First-principles data

Formula; Symmetry; Functional; Single-crystal elastic constant C44 [GPa]; Frequency of the highest optical mode at Γ in the computed cell [cm^-1]; Poisson's ratio from the Hill-averaged bulk and shear moduli; Polycrystalline longitudinal sound velocity [km/s]; Aggregate shear-wave velocity V_S [km/s]; Debye temperature from elastic wave velocities [K]
Mo2Ag2CuAl3; P4mm; EAM (force field); 44.17; 268.3; 0.353; 4.447; 2.121; 279.1